DFT results

Cu2SnCl6, neutral Sn vacancy in a sheet, 36-atom cell, from the pure elements by HSE (remark: doubtful: it includes the strain energy of another functional's geometry) -> formation enthalpy 3.51 eV